Computed values

## beta-Ga2O3, Sn-for-Ga substitution adjacent to a Ca-for-Ga substitution (Sn_Ga–Ca_Ga), charge +1, spin 1/2, on the Ga site with 6 O at a mean 2.00 Å and the Ga site with 6 O at a mean 2.00 Å, about C1 symmetry, nucleus: Sn with 6 O at 2.02 to 2.10 Å, part of the defect, 5.03 Å from the atom with the most spin
PBEsol on HSE06 geometries results
net spin within the atom's Voronoi cell: 0.000 electrons